r2SCAN+rVV10 predicts that rearranged OH-terminated amorphous Al₂O₃ with 5.4 OH/nm² replaced by Br (1.11 nm^2 surface supercell) (remark: a rebuilt layer, which a real surface needn't reach; from a provisional projection; one patch of a glass that a learned potential made) has a ⟨ICOHP⟩ of Br–Al bonds, added Br bound to 1 Al of -6.64 eV and a ⟨ICOBI⟩(Br–Al), added Br, CN_Al = 1 of 0.87.